Simulation summary

We ran r²SCAN on Ni₃Bi₂S₂ in R-3m, no. 166 and found that its crystal density is 8.68 g cm⁻³, its cohesive energy is 3.75 eV/atom and its total density of states (TDOS) at EF is 0.412 per eV per atom. Measurements on Ni3Bi2S2 (parkerite, Pmc21) find a density of 8.4 g/cm³.

When Rb₂SrCr₂O₈ in R-3m, no. 166 is calculated with r²SCAN, the crystal density is 3.93 g cm⁻³, the energy relative to competing phases is -2 meV per atom and the cohesive energy is 4.87 eV/atom.

We ran r²SCAN on Na4NH2(NH2) in Cm and found that its crystal density is 1.55 g cm⁻³, its energy relative to competing phases is 56 meV per atom and its cohesive energy is 2.60 eV/atom.

When Cs2Fe2O3F2 in R32 is calculated with r²SCAN, the crystal density is 3.66 g cm⁻³, the energy relative to competing phases is 34 meV per atom and the cohesive energy is 4.50 eV/atom.

We ran r²SCAN on Li₁₀CuO₄(O₂)₂ in P1, no. 1 and found that its crystal density is 2.62 g cm⁻³ and its cohesive energy is 3.76 eV/atom.

We ran r2SCAN+U on Cr₂O₃F in Pmc2₁, no. 26 and found that its crystal density is 4.41 g cm⁻³, its energy relative to competing phases is 52 meV per atom and its total density of states (TDOS) at EF is 0.06 per eV per atom.

We ran r²SCAN on SrIr₂PtIn₄ in P4/mmm, no. 123 and found that its crystal density is 10.47 g cm⁻³, its energy relative to competing phases is 11 meV per atom, its cohesive energy is 4.40 eV/atom and its total density of states (TDOS) at EF is 0.49 per eV per atom.

We ran r²SCAN on CoGa₄ in Im-3m, no. 229 and found that its crystal density is 6.73 g cm⁻³, its energy relative to competing phases is 69 meV per atom, its cohesive energy is 3.30 eV/atom and its total density of states (TDOS) at EF is 0.50 per eV per atom.

We ran r²SCAN on GdRh₂Si in R-3m, no. 166 and found that its crystal density is 9.74 g cm⁻³, its energy relative to competing phases is 29 meV per atom, its cohesive energy is 5.93 eV/atom and its total density of states (TDOS) at EF is 0.44 per eV per atom.

When Bi₂O₂(SeO₃) in Cmc2₁, no. 36 is calculated with r2SCAN+rVV10, the crystal density is 7.87 g cm⁻³, the energy relative to competing phases is 62 meV per atom and the cohesive energy is 3.95 eV/atom.

When cubic perovskite PbMoO3 in Pm-3m is calculated with r2SCAN+rVV10, the crystal density is 9.12 g cm⁻³, the energy relative to competing phases is 83 meV per atom, the cohesive energy is 5.30 eV/atom and the total density of states (TDOS) at EF is 0.30 per eV per atom.

We ran r2SCAN+D4 on GeSbH₄Cl₃ in P1, no. 1 and found that its crystal density is 2.95 g cm⁻³ and its energy relative to competing phases is 137 meV per atom.

When ScAl(BO₃)₂ in P312, no. 149 is calculated with r²SCAN, the crystal density is 3.47 g cm⁻³, the energy relative to competing phases is 84 meV per atom and the cohesive energy is 6.74 eV/atom.

We ran GGA-PBE on Na₃Gd₃Mg₂S₈ in C2/m, no. 12 and found that its crystal density is 4.03 g cm⁻³, its energy relative to competing phases is 51 meV per atom and its cohesive energy is 4.31 eV/atom.

When Li₄Ca₃F₁₀ in Immm, no. 71 is calculated with r²SCAN, the crystal density is 2.94 g cm⁻³ and the cohesive energy is 4.96 eV/atom.

We ran r2SCAN+rVV10 on NaLuO₂ in Fd-3m, no. 227 and found that its crystal density is 7.44 g cm⁻³, its energy relative to competing phases is 6 meV per atom and its cohesive energy is 5.96 eV/atom.